DFT results

MoF6 adsorbed on Mo(321) precovered with 16.2 B per nm² (1.11 nm² cell) was studied in rev-vdW-DF2 (remark: the search may have missed a lower arrangement of the layer), where its shortest bond from adsorbate F to surface B equals 1.47 Å, its shortest bond from adsorbate F to surface Mo equals 2.18 Å and its longest Mo-F bond length within the adsorbate equals 2.18 Å.